Computed values

Within DFT-HSE06, amorphous indium gallium oxide (1:1 In:Ga) with one O replaced by F (remark: a learned potential made the glass; not checked against measurements; the sites that gave a value needn't be typical) is found to have a standard deviation over sites of the Fermi level, counted upwards from the conduction band minimum, at which the ion takes two electrons and parts into a neutral O vacancy and a distant ion (charge +1) of 0.23 eV.
Within HISS, amorphous indium zinc oxide (1:1 In:Zn) with one O replaced by F (remark: a learned potential made the glass; not checked against measurements; the sites that gave a value needn't be typical; some of the neutral vacancies are shallow in r2SCAN, and may ionise in a larger cell) is found to have a standard deviation over sites of the Fermi level, counted upwards from the conduction band minimum, at which the ion takes two electrons and parts into a neutral O vacancy and a distant ion (charge +1) of 0.27 eV.
Cl on O's site in amorphous In-Ga-Zn oxide (In:Ga:Zn = 5:1:3) was studied in HISS (remark: a learned potential made the glass; not checked against measurements; the sites that gave a value needn't be typical; some of the neutral vacancies are shallow in r2SCAN, and may ionise in a larger cell), where its standard deviation over sites of the Fermi level, counted upwards from the conduction band minimum, at which the ion takes two electrons and parts into a neutral O vacancy and a distant ion (charge +1) equals 0.47 eV.